Formula  Method  Remark  Result
substitutional Al on Si site 1 (2 Ge and 2 Si neighbors) in layer 3 of the a-Ti₀.₅₀(Si,Ge)0.50/Si₀.₅Ge₀.₅ interface (sample 2)  HSE06 with spin–orbit coupling  -  impurity segregation energy from the bulk -0.71 eV; change in electron Schottky barrier height 0.332 eV
B for Ge in plane 2 (site 2, with 2 Ge and 2 Si as neighbours) at a contact of amorphous Ti0.62(Si,Ge)0.38 on Si0.5Ge0.5, sample 1  DFT (r2SCAN)  -  ΔV on dopant incorporation -13.8 Å3; residual energy after dopant removal -8e-05 eV; abs(ΔV) remaining after removal of the dopant 0.19 Å3
Cu Σ17(530) boundary (O in interstitial void no. 1)  r²SCAN (VASP, on a learned potential's structure, coarse mesh)  -  grain boundary segregation energy per defect -1.35 eV
substitutional Ga on Si site 3 of plane 5, with 4 Si nearest neighbors, in wide sample 3 of an amorphous Ti₀.₅₀Si₀.₅₀ contact to Si  r²SCAN (VASP, relaxed, k points: 3)  -  impurity segregation energy from the bulk -0.7 eV; change in electron Schottky barrier height 0.395 eV; ΔV on dopant incorporation 1.69 Å3
O adsorbed on monolayer Ni on Pd(111) under -1.5% strain  the mean of r²SCAN and BEEF-vdW  -  O adsorption energy at 1/4 ML coverage -2.59 eV; out-of-plane O vibration frequency at 1/4 monolayer 404 cm⁻¹; energy to exchange the top two layers with adsorbed oxygen 0.59 eV per atom
Mo Σ9(114) GB (form II)  DFT (r2SCAN)  -  grain-boundary energy γGB 2.395 J m-2; grain-boundary free volume 0.0594 Å
Si-site B at the junction of amorphous Ti₀.₅₀Si₀.₅₀ with Si (sample no. 11, layer 1, site no. 1, local environment: 3 Ti, 3 Si)  HSE06 with spin–orbit coupling  -  impurity segregation energy from the bulk -0.61 eV; change in electron Schottky barrier height 0.03 eV
Cu Σ3(111) grain boundary with C at interstitial site 1 (3-fold supercell)  LDA (SIESTA, on a learned potential's structure, single-ζ)  -  grain boundary specific resistivity 0.492 fΩ m²
H₃Si-NH₂ bond activation by insertion of AlF  CCSD(T) at the basis limit  -  well depth of the reactant complex 23.77 kJ mol⁻¹; ΔE‡ for insertion 71.91 kJ mol⁻¹; ΔEr -107.95 kJ mol⁻¹
O-covered Ru(0001) prepared by dosing 30 L of O₂ at 200 K  the mean of r²SCAN and BEEF-vdW  -  differential adsorption energy of atomic oxygen at the coverage reached -1.43 eV; mean adsorption energy of oxygen -2.30 eV
a Σ5(310) grain boundary in Mo with C in hole 1  DFT (r2SCAN)  -  grain boundary segregation energy per defect -2.49 eV; grain-boundary energy γGB -0.7 J m-2; grain-boundary free volume 0.434 Å; grain boundary specific resistivity 1.695 fΩ m²
Σ11(113) grain boundary in molybdenum with sulfur occupying interstitial position 1  DFT (r2SCAN)  -  grain-boundary free volume 0.631 Å; grain boundary specific resistivity 1.132 fΩ m²
O-doped Ru (101̄5) GB (model 2, interstitial site 3)  DFT (r2SCAN)  -  grain boundary segregation energy per defect -2.35 eV; grain-boundary free volume 0.441 Å
oxygen on a monolayer of Rh on Ru(0001), after 1000 L of O2 at 250 K  kinetic Monte Carlo on the mean of r²SCAN and BEEF-vdW  a bulk oxide is more stable  oxygen coverage 0.40 ML
oxygen adsorbed on a single atomic layer of molybdenum on tungsten (110) after a dose of 150 langmuir of O₂ at 400 kelvin  r²SCAN (VASP)  -  differential adsorption energy of atomic oxygen at the coverage reached -3.40 eV; mean adsorption energy of oxygen -4.06 eV
Σ3(111) boundary in copper with one atom removed from the tightest site per 4-fold cell  LDA (CP2K, on a learned potential's structure, mesh ang: 28, transmission mesh ang: 130)  -  grain boundary specific resistivity 0.176 fΩ m²
As hopping along Si²⁺-O-Si⁴⁺ at a rough Si(001)/SiO2 interface (across 15: Si-O-Si 142°)  HSE06 (VASP, on relaxed structures, force limit: 0.015, mesh: 3)  -  formation energy with the atom's chemical potential taken in crystalline Si 1.68 eV
Si(II)-O-Si(IV) migration pathway for silicon at the SiO₂/Si(110) interface (model A, across 2, Si-O-Si = 128°)  HSE06 (CP2K, on relaxed structures, arrangements: 3, auxiliary basis: admm-tz2p, test path: True)  -  diffusion barrier 1.62 eV
-0.1%-strained Si(110)/SiO₂ interface model A with C migrating across site 12 on the Si³⁺–O–Si⁴⁺ path (θ(Si–O–Si) = 141°)  r²SCAN (CP2K, on a learned potential's structure, basis: DZVP)  -  diffusion barrier 0.66 eV
O₂ on Ru(0001) capped with one atomic layer of Pt at 1/4 ML O coverage  the mean of r²SCAN and BEEF-vdW  -  dissociation barrier of O₂ 1.29 eV; energy of dissociative adsorption of O₂ 0.63 eV; WF before O₂ adsorption 6.14 eV
W Σ3(111) GB with interstitial H at site 1  r²SCAN (our DFT code, on a learned potential's structure, grain ang: 16, mesh ang: 32, relaxed ang: 11)  -  grain boundary segregation energy per defect -1.12 eV; grain-boundary energy γGB 1.54 J m-2
wide sample 7 of an amorphous Ti₀.₅₀Si₀.₅₀ contact on Si with As at interstitial site 2 of the film (neighbours: 2 Ti, 4 Si)  DFT (r2SCAN)  -  ΔV on dopant incorporation 19.1 Å3; residual energy after dopant removal 0.0021 eV; abs(ΔV) remaining after removal of the dopant 0.042 Å3
sulfur dopant occupying germanium site 3, surrounded by 4 Ti and 3 Si, in the film of an a-Ti₀.₅₀(Si,Ge)0.50-on-Si₀.₅Ge₀.₅ contact (wide sample 3)  r²SCAN (VASP, unrelaxed)  -  impurity segregation energy from the bulk -1.51 eV; change in electron Schottky barrier height -0.021 eV
oxygen on a monolayer of Mo on Tc(0001)  PET-MAD (a learned potential)  -  O adsorption energy at 1/4 ML coverage -5.44 eV; differential O adsorption energy from 1/4 to 1/2 ML -4.94 eV; O adsorption energy (θ = 1/2 → 1 ML) -4.57 eV; out-of-plane O vibration frequency at 1/4 monolayer 535 cm⁻¹
O-covered Rh(111) prepared by dosing 31.5 L of O₂ at 450 K  kinetic Monte Carlo on r²SCAN (VASP)  -  oxygen coverage 0.39 ML
O adsorbed on monolayer Tc on Ir/Re(0001) under +6% strain  the mean of r²SCAN and BEEF-vdW  -  O adsorption energy at 1/4 ML coverage -4.10 eV; differential O adsorption energy from 1/4 to 1/2 ML -3.65 eV; O adsorption energy (θ = 1/2 → 1 ML) -3.19 eV; adsorption-induced work-function shift ΔΦ at θ = 1/4 ML 0.11 eV; out-of-plane O vibration frequency at 1/4 monolayer 434 cm⁻¹; energy to exchange the top two layers with adsorbed oxygen 0.60 eV per atom
adsorbed oxygen on the (111) face of platinum held at a strain of +2% and exposed to 10 L of O₂ at T = 450 K  kinetic Monte Carlo on the mean of r²SCAN and BEEF-vdW  -  oxygen coverage 0.17 ML
silicon contacted by amorphous Ni₀.₅₀Si₀.₅₀ (sample 2) with P in place of Si at site 2 of plane 2 (4 neighboring Si atoms)  HSE06 (VASP, unrelaxed, k points: 2)  -  impurity segregation energy from the bulk -0.75 eV; change in electron Schottky barrier height -0.554 eV
Si-site Sn at the junction of amorphous Mo₀.₃₃Si₀.₆₇ with Si (sample no. 2, layer 1, site no. 1, local environment: 1 Mo, 4 Si)  r²SCAN (our DFT code, on VASP's structure, spin orbit: False)  -  impurity segregation energy from the bulk -0.2 eV; change in electron Schottky barrier height 0.043 eV
Sb for Si in plane 1 (site 2, with 1 Ti and 4 Si as neighbours) at a contact of amorphous Ti0.50Si0.50 on Si, wide sample 9  HSE06 (our DFT code, unrelaxed, spin orbit: False)  -  impurity segregation energy from the bulk -0.76 eV; change in electron Schottky barrier height -0.105 eV
P replacing Si in atomic layer 5 of the interface between amorphous Ti₀.₅₀(Si,Ge)0.50 and Si₀.₅Ge₀.₅ (site 3, coordinated to 4 Si, wide sample 4)  DFT (r2SCAN)  -  ΔV on dopant incorporation -0.0326 Å3; residual energy after dopant removal -0.00068 eV; abs(ΔV) remaining after removal of the dopant 0.25 Å3
S hopping along O-Si⁴⁺-S(for O) in amorphous SiO2, model B (around 31: Si-O-Si 128° and 130°)  hybrid DFT (HSE06)  -  diffusion barrier 0 eV